Q: What does HSE06+SOC give for mobile electrons in SrBiO2Cl [Cmcm]?
A: The Seebeck coefficient α for a doping density of 1e+18/cm³ at 600 K is -690 uV/K, the Seebeck coefficient α for a doping density of 1e+19/cm³ at 600 K is -492 uV/K, the Seebeck coefficient α for a doping density of 1e+20/cm³ at 600 K is -296 uV/K and the Seebeck coefficient α for a doping density of 1e+21/cm³ at 600 K is -109 uV/K.

Task: estimate the DFT (r2SCAN) result for GdScO3 [Pnma] (at 600 K).
Answer: median MFP of heat-carrying phonons 21 nm, median v_g of heat-carrying phonons 3.1 km/s and median phonon lifetime (heat-carrying modes) 5.0 ps

Q: What does HSE06+SOC give for mobile electrons in NaSr3Be3(BO3)3F4 [R3m]?
A: The Seebeck coefficient α for a doping density of 1e+18/cm³ at 600 K is -501 uV/K, the Seebeck coefficient α for a doping density of 1e+19/cm³ at 600 K is -305 uV/K and the Seebeck coefficient α for a doping density of 1e+20/cm³ at 600 K is -130 uV/K.

Q: What does DFT (r2SCAN) give for InGaN2 [Pmc21]?
A: The pressure shift rate of the highest-frequency vibrational mode is 5.6 cm-1/GPa, the Grüneisen constant of the highest-frequency vibration is 1.40, the min. Grüneisen γ (modes ≥ 50 cm-1) is -0.8 and the bulk modulus of elasticity is 165 GPa.